Simulation summary

| Crystal | Space group | System | Method | Enthalpy relative to the fcc phase [meV atom⁻¹] |
|---|---|---|---|---|
| Kr | P63/mmc, hexagonal | under an applied pressure of 8 GPa | r2SCAN+D3(BJ) | -0.090 |
| Xe | R-3m | at 4 GPa | optB88-vdW | -0.23 |